First-principles data

1. Zn2VO4 (space group C2/m): rMS-RPBEl (remark: doubtful: it includes the strain energy of another functional's geometry) ΔE_f -1.59 eV/atom
2. AgRh2Ca2 (space group No. 71): r²SCAN+SOC ΔE_f -0.32 eV/atom
3. AlZnNO (space group No. 26): MACE-MPA-0 (machine-learned potential) ΔE_f -1.58 eV/atom
4. AlGaBP3 (space group No. 44): RPA@r²SCAN ΔE_f -0.40 eV/atom